First-principles data

Li2TiO3 (lithium titanium oxide) [Cmmm] was studied in SevenNet-0+D3(BJ) (machine-learned potential) (remark: without LO-TO splitting), where its ω_max(Γ) equals 635 cm⁻¹.

Within vdW-DF-C09, NaIBr6 [R-3] (remark: without LO-TO splitting) is found to have an ω_max(Γ) of 205 cm⁻¹.

Within r²SCAN, ordered In0.75Ga0.25P0.75As0.25 [Cm] (remark: without LO-TO splitting) is found to have an ω_max(Γ) of 350 cm⁻¹.

Within PET-OMAD-S (machine-learned potential), ordered In0.6Al0.4As0.2Sb0.8 [R3m] (using the In3Ga2AsSb4 cell parameters) (remark: without LO-TO splitting) is found to have an ω_max(Γ) of 341 cm⁻¹.

Nb3MoS8 (niobium molybdenum sulfide) [R3m] (biaxial ε_∥ = -1.5%, (0001) plane) was studied in rVV10 (remark: without LO-TO splitting), where its ω_max(Γ) equals 377 cm⁻¹.

Within HSE, fluorite-type PtAl2 [Fm-3m] (remark: without LO-TO splitting) is found to have an ω_max(Γ) of 296 cm⁻¹.

Within rVV10, C2ZnN2S2 [P21/c] (remark: without LO-TO splitting) is found to have an ω_max(Γ) of 2083 cm⁻¹.

O [Cmcm] was studied in LDA (remark: without LO-TO splitting), where its ω_max(Γ) equals 1618 cm⁻¹.

Cs2Mg3Zr2S8 (cesium magnesium zirconium sulfide) [P-1] was studied in GGA-PBEsol (remark: without LO-TO splitting), where its ω_max(Γ) equals 390 cm⁻¹.

Within PET-OMat-S (machine-learned potential), VNi5 [C2/m] (remark: without LO-TO splitting) is found to have an ω_max(Γ) of 275 cm⁻¹.

intermetallic MoPtAl2 [P4/mmm] (-3% biaxial strain parallel to (001), zero out-of-plane strain) was studied in PET-MAD-S 1.6 (machine-learned potential) (remark: without LO-TO splitting), where its ω_max(Γ) equals 418 cm⁻¹.

Within PET-OMat-S (machine-learned potential), ordered In0.75Ga0.25As0.25Sb0.75 [Pm] (using the In3GaPSb3 cell parameters) (remark: without LO-TO splitting) is found to have an ω_max(Γ) of 205 cm⁻¹.

Within GGA-PBEsol, SrBiS2Cl [C2/m] (using the CaBiS2Cl cell parameters) (remark: without LO-TO splitting) is found to have an ω_max(Γ) of 304 cm⁻¹.

D022 NbAl3 (-2.4% biaxial strain parallel to (110), zero out-of-plane strain) was studied in HSE (remark: without LO-TO splitting), where its ω_max(Γ) equals 409 cm⁻¹.

intermetallic ScZrRuCo [P4mm] (biaxial ε_∥ = -1.2%, (100) plane) was studied in r²SCAN (remark: without LO-TO splitting), where its ω_max(Γ) equals 318 cm⁻¹.

Within r²SCAN+D3(BJ), Hf3S4Te2 [C2/m] (biaxial ε_∥ = -2%, (100) plane) (remark: without LO-TO splitting) is found to have an ω_max(Γ) of 331 cm⁻¹.

Al2CO [R-3m] was studied in GGA-PBEsol (remark: without LO-TO splitting), where its ω_max(Γ) equals 759 cm⁻¹.

Cu2HgSnS4 [I-42m] (-2.4% uniaxial strain along [100], other dimensions held) was studied in MACE-MPA-0 (machine-learned potential) (remark: without LO-TO splitting), where its ω_max(Γ) equals 326 cm⁻¹.

Within rVV10, ordered Al0.5Ga0.5S [Cm] (remark: without LO-TO splitting) is found to have an ω_max(Γ) of 452 cm⁻¹.

Within r²SCAN, In5N3P2 [R3m] (remark: without LO-TO splitting) is found to have an ω_max(Γ) of 547 cm⁻¹.

Within r²SCAN, GeS2 [P3121] (+0.75% biaxial strain in the (0001) plane) (remark: without LO-TO splitting) is found to have an ω_max(Γ) of 407 cm⁻¹.

intermetallic Ti2NiAl3 [R-3m] was studied in HSE (remark: doubtful: a missing or small moment may come from starting with too little spin, or none; without LO-TO splitting), where its ω_max(Γ) equals 538 cm⁻¹.

intermetallic EuRhGa [P4/nmm] was studied in MACE-MPA-0 (machine-learned potential) (remark: without LO-TO splitting), where its ω_max(Γ) equals 202 cm⁻¹.

Cu2CdSnS2Te2 [Fmm2] (pressure: 1 GPa) was studied in r²SCAN (remark: without LO-TO splitting), where its ω_max(Γ) equals 301 cm⁻¹.

CdHgBe2Te4 [P3m1] was studied in HSE (remark: without LO-TO splitting), where its ω_max(Γ) equals 487 cm⁻¹.

Within PET-OMAD-S+D3(BJ) (machine-learned potential), RbIBr2 [R-3m] (remark: without LO-TO splitting) is found to have an ω_max(Γ) of 175 cm⁻¹.

CaRh2O6 (calcium rhodium oxide) [P-31m] was studied in GGA-PBEsol (remark: without LO-TO splitting), where its ω_max(Γ) equals 618 cm⁻¹.

InGaAl2N3Sb [Pm] was studied in GGA-PBEsol (remark: without LO-TO splitting), where its ω_max(Γ) equals 789 cm⁻¹.

Within r²SCAN+rVV10, ordered CuGaS1.5Se0.5 [Cm] (remark: without LO-TO splitting) is found to have an ω_max(Γ) of 378 cm⁻¹.

Al3NP2 [P-4m2] was studied in r²SCAN (remark: without LO-TO splitting), where its ω_max(Γ) equals 603 cm⁻¹.

intermetallic Ta9Sn2Pb [C2/m] was studied in GGA-PBEsol (remark: without LO-TO splitting), where its ω_max(Γ) equals 210 cm⁻¹.

Within r²SCAN, Ge5C3 [Cm] (biaxial ε_∥ = +2%, (001) plane) (remark: without LO-TO splitting) is found to have an ω_max(Γ) of 834 cm⁻¹.